First-principles data

r2SCAN meta-GGA gives Te substituting for As (7-fold site) in CaAs2 (space group Pnma) (1 in 16) a lattice parameter along the a axis of 6.961 Å, a b lattice parameter of 3.844 Å, a lattice parameter c of 10.60 Å, a mean dopant–neighbour distance over the 2 closest atoms of 2.791 Å and a relative variation of the volume per atom of 2.120 %.
DFT (PBEsol) predicts that the Ag_Ni defect (site 3 of 5) in tetragonal Al3 Hf1 Ni12 (space group P4/mmm, #123) (4.17% Ag) has a lattice parameter along the a axis of 3.612 Å, a lattice parameter c of 14.09 Å, a mean dopant–neighbour distance over the 12 closest atoms of 2.564 Å and a relative variation of the volume per atom of 1.822 %.